Simulation summary

| Formula | Symmetry | Case | Theory | Remark | Result |
|---|---|---|---|---|---|
| Zr6AlSn | Pm-3 | - | DFT-r2SCAN | - | electronic density of states near the Fermi level (within about 0.4 eV) 1.149 states/eV per atom |
| ZnSnAs2 | R3m | neutral Zn antisite on the As site (next to 1 Sn and 3 Zn), 28-site supercell | DFT-r2SCAN | - | electronic density of states near the Fermi level (within about 0.4 eV) 0.214 states/eV per atom |
| PtNi3Ge2Si2 | Amm2 | - | DFT-PBEsol | - | electronic density of states near the Fermi level (within about 0.4 eV) 0.305 states/eV per atom |
| HfZr2TiN4 | Cmmm | substitutional C impurity at the N site (next to 2 Hf, 2 Ti and 2 Zr), with 6.25% carbon | DFT-r2SCAN | - | electronic density of states near the Fermi level (within about 0.4 eV) 0.359 states/eV per atom |
| cubic ScN | - | neutral C interstitial, 32-site supercell | DFT-PBEsol | - | electronic density of states near the Fermi level (within about 0.4 eV) 0.127 states/eV per atom |
| Si5C4Ge | Cm | - | DFT-PBEsol | - | electronic density of states near the Fermi level (within about 0.4 eV) 0.098 states/eV per atom |
| V6SnSb | Pm-3 | substitutional Bi impurity at the Sn site, substitution level 1/4 | DFT-PBE | doubtful | electronic density of states near the Fermi level (within about 0.4 eV) 0.915 states/eV per atom |
| PdNiAl3 | P3m1 | neutral Al self-interstitial, 30-site supercell | revPBE | - | electronic density of states near the Fermi level (within about 0.4 eV) 0.229 states/eV per atom |
| Si6GeC3Sn2 | P1 | - | DFT-PBE | - | electronic density of states near the Fermi level (within about 0.4 eV) 0.159 states/eV per atom |
| SbVSe4 | P-6m2 | substitutional Sn impurity at the vanadium site, (0001) biaxial strain ε∥ = +2% (ordered-cell indexing), 1 of 4 sublattice sites | rev-vdW-DF2 | - | electronic density of states near the Fermi level (within about 0.4 eV) 0.601 states/eV per atom; DOS spin polarization near EF 7.56 %; highest spin magnetic moment among all atomic sites 1.111 μ_B |
| Cr3Si-type Mo3Os | - | substitutional Fe impurity at the Os site, substitution level 1/8 | r2SCAN+rVV10 | - | electronic density of states near the Fermi level (within about 0.4 eV) 0.873 states/eV per atom; DOS spin polarization near EF 2.81 %; net spin magnetisation per cell 3.025 μ_B; highest spin magnetic moment among all atomic sites 2.756 μ_B |
| AuLi3 | Fm-3m | substitutional Ni impurity at the Au site, substitution level 1/8 | DFT-PBE | - | electronic density of states near the Fermi level (within about 0.4 eV) 0.348 states/eV per atom |
| Ti3CrN4 | Pm-3m | substitutional Cl impurity at the N site (next to 6 Ti), with 25% chlorine | optB86b-vdW | - | electronic density of states near the Fermi level (within about 0.4 eV) 0.549 states/eV per atom; DOS spin polarization near EF 6.82 %; net spin magnetisation per cell 2.935 μ_B; highest spin magnetic moment among all atomic sites 2.684 μ_B |
| Bi2RuFeO6 | R3 | substitutional Pb impurity at the Fe site, substitution level 1/4 | DFT-PBEsol | not the ground state | electronic density of states near the Fermi level (within about 0.4 eV) 0.584 states/eV per atom; DOS spin polarization near EF 6.56 %; net spin magnetisation per cell 9.832 μ_B; highest spin magnetic moment among all atomic sites 3.368 μ_B |
| Zr4MoC5 | R-3m | neutral Zr vacancy (site 1 of 2), 30-site supercell | DFT-r2SCAN | - | electronic density of states near the Fermi level (within about 0.4 eV) 0.269 states/eV per atom |
| Mg5In | P-62m | neutral Mg vacancy (next to 2 In and 10 Mg), 36-site supercell | LAK | - | electronic density of states near the Fermi level (within about 0.4 eV) 0.337 states/eV per atom |